Computed values

Task: estimate the HSE12s result for Au1 Cu2 (Immm, no. 71) (lattice parameters set to Pd<sub>2</sub>Au values).
Answer: mean density of states in a window of roughly ±0.2 eV centred on E<sub>F</sub> 0.234 states/eV per atom and Fermi-surface average of v<sub>F</sub> 12.11 10⁵ m/s

Task: estimate the DFT-PBEsol result for Sc2 Te3 (C2/c, no. 15).
Answer: mean density of states in a window of roughly ±0.2 eV centred on E<sub>F</sub> 0.083 states/eV per atom, G<sub>VRH</sub> 27.43 GPa, polycrystalline Young's modulus (Hill) 67.36 GPa, Poisson's ratio (Voigt–Reuss–Hill average) 0.228, longitudinal wave velocity of the polycrystalline aggregate 3.772 km/s and transverse wave speed c<sub>T</sub> in a polycrystalline solid 2.240 km/s

Task: estimate the DFT-r2SCAN result for Co3 S4 Ta1 (P-43m, no. 215) (remark: not the ground state).
Answer: mean density of states in a window of roughly ±0.2 eV centred on E<sub>F</sub> 0.368 states/eV per atom, spin polarization near the Fermi level -100 % and highest spin moment of any atom 1.994 Bohr magnetons

Q: What does DFT (LDA) give for Li2 Ti1 (P6/mmm, no. 191) (lattice parameters set to TiAg<sub>2</sub> values)?
A: The mean density of states in a window of roughly ±0.2 eV centred on E<sub>F</sub> is 0.943 states/eV per atom and the Fermi-surface average of v<sub>F</sub> is 2.876 10⁵ m/s.

Q: What does DFT-PBEsol give for Ca1 Li1 Sn1 (I4/mmm, no. 139)?
A: The mean density of states in a window of roughly ±0.2 eV centred on E<sub>F</sub> is 0.636 states/eV per atom.

Task: estimate the DFT-HSE06 result for Ga1 Li2 (Cmcm, no. 63) (ε_[010] = -1%, uniaxial).
Answer: mean density of states in a window of roughly ±0.2 eV centred on E<sub>F</sub> 0.194 states/eV per atom, E<sub>strained</sub> − E<sub>unstrained</sub> 0.221 meV/atom and σ<sub>uniaxial</sub> (tensile > 0) -0.494 GPa

Q: What does PBEsol+SOC give for Ni1 Rh5 (P-6m2, no. 187)?
A: The mean density of states in a window of roughly ±0.2 eV centred on E<sub>F</sub> is 1.765 states/eV per atom, the highest spin moment of any atom is 0.550 Bohr magnetons and the maximum absolute site-resolved orbital moment m<sub>orb</sub> is 0.055 Bohr magnetons.

Q: What does DFT-r2SCAN give for Rh1 V1 Zn1 (P4/nmm, no. 129) (-3% isotropic strain within the (001) plane) (remark: doubtful: the average over energy may be far from the value at the Fermi level itself, and can even change the other way)?
A: The mean density of states in a window of roughly ±0.2 eV centred on E<sub>F</sub> is 0.636 states/eV per atom.

Task: estimate the DFT-PBEsol result for ordered Cd<sub>0.8</sub>Zn<sub>0.2</sub>Se (R-3m, no. 166) (lattice parameters set to Mg<sub>4</sub>ZnSe<sub>5</sub> values).
Answer: mean density of states in a window of roughly ±0.2 eV centred on E<sub>F</sub> 0.281 states/eV per atom

Task: estimate the HSEsol+SOC result for Ga1 Ge1 Si6 (R3, no. 146).
Answer: mean density of states in a window of roughly ±0.2 eV centred on E<sub>F</sub> 0.155 states/eV per atom

Task: estimate the DFT-HSE06 result for SrCu4In (F-43m).
Answer: mean density of states in a window of roughly ±0.2 eV centred on E<sub>F</sub> 0.341 states/eV per atom

Q: What does DFT-r2SCAN give for Ba1 Cu3 Pt2 (P6/mmm, no. 191)?
A: The mean density of states in a window of roughly ±0.2 eV centred on E<sub>F</sub> is 0.284 states/eV per atom, the ħω_p (directional average) is 4.639 eV, the in-plane Drude plasma frequency is 4.122 eV, the intraband plasma frequency ω<sub>p</sub> (E ∥ c) is 5.530 eV, the ρ<sub>0λ</sub> averaged over transport directions is 18.05 10⁻¹⁶ Ω m² and the in-plane ρ<sub>0</sub> × λ (⊥ c) is 21.47 10⁻¹⁶ Ω m².

Q: What does DFT-HSE06 give for Mo1 Ni2 Ru1 (Pmm2, no. 25)?
A: The mean density of states in a window of roughly ±0.2 eV centred on E<sub>F</sub> is 0.658 states/eV per atom and the Fermi-surface average of v<sub>F</sub> is 3.911 10⁵ m/s.

Q: What does PBEsol+U+SOC give for NaCa3Zn2 (P4mm)?
A: The mean density of states in a window of roughly ±0.2 eV centred on E<sub>F</sub> is 0.726 states/eV per atom.

Task: estimate the DFT-HSE06 result for Sc2TiS4 (Cmmm) (on the lattice of Sc2HfS4).
Answer: mean density of states in a window of roughly ±0.2 eV centred on E<sub>F</sub> 0.230 states/eV per atom, spin polarization near the Fermi level 17.12 % and highest spin moment of any atom 0.937 Bohr magnetons

Task: estimate the DFT-r2SCAN result for C4 Mo2 Ta1 V1 (R-3m, no. 166) (lattice parameters set to Ti<sub>2</sub>TaVC<sub>4</sub> values).
Answer: mean density of states in a window of roughly ±0.2 eV centred on E<sub>F</sub> 0.517 states/eV per atom

Q: What does optB88-vdW give for Al1 Co4 Ti3 (Im-3m, no. 229) (lattice parameters set to Co<sub>4</sub>Ti<sub>3</sub>Fe values)?
A: The mean density of states in a window of roughly ±0.2 eV centred on E<sub>F</sub> is 0.925 states/eV per atom, the spin polarization near the Fermi level is 20.22 % and the highest spin moment of any atom is 0.498 Bohr magnetons.

Q: What does DFT-r2SCAN give for BaSr2SnC (P4/mmm)?
A: The mean density of states in a window of roughly ±0.2 eV centred on E<sub>F</sub> is 0.971 states/eV per atom, the ħω_p (directional average) is 3.739 eV, the in-plane Drude plasma frequency is 1.959 eV, the intraband plasma frequency ω<sub>p</sub> (E ∥ c) is 5.854 eV, the ρ<sub>0λ</sub> averaged over transport directions is 19.60 10⁻¹⁶ Ω m² and the in-plane ρ<sub>0</sub> × λ (⊥ c) is 42.42 10⁻¹⁶ Ω m².

Q: What does r2SCAN+SOC give for B1 In4 P5 (R3m, no. 160)?
A: The mean density of states in a window of roughly ±0.2 eV centred on E<sub>F</sub> is 0.028 states/eV per atom.

Task: estimate the HISS result for A15 V<sub>3</sub>Pt (Pm-3n, no. 223) (ε_[110] = -0.75%, uniaxial).
Answer: mean density of states in a window of roughly ±0.2 eV centred on E<sub>F</sub> 0.814 states/eV per atom, E<sub>strained</sub> − E<sub>unstrained</sub> 0.634 meV/atom and σ<sub>uniaxial</sub> (tensile > 0) -2.100 GPa

Task: estimate the DFT-PBEsol result for NiAl3 (C2/m) (-1% uniaxial strain along [100]).
Answer: mean density of states in a window of roughly ±0.2 eV centred on E<sub>F</sub> 0.474 states/eV per atom, Fermi-surface average of v<sub>F</sub> 6.496 10⁵ m/s, E<sub>strained</sub> − E<sub>unstrained</sub> 0.236 meV/atom and σ<sub>uniaxial</sub> (tensile > 0) -0.384 GPa

Task: estimate the LDA (VWN) result for V (Pm-3n, no. 223).
Answer: mean density of states in a window of roughly ±0.2 eV centred on E<sub>F</sub> 1.437 states/eV per atom

Q: What does DFT-PBEsol give for P1 Sc3 Te2 (I4/mmm, no. 139) (lattice parameters set to In<sub>3</sub>PTe<sub>2</sub> values)?
A: The mean density of states in a window of roughly ±0.2 eV centred on E<sub>F</sub> is 0.551 states/eV per atom.

Task: estimate the DFT-PBEsol result for Ca1 Ga1 Rh2 Si1 (I4mm, no. 107) (under 10 GPa pressure).
Answer: mean density of states in a window of roughly ±0.2 eV centred on E<sub>F</sub> 0.402 states/eV per atom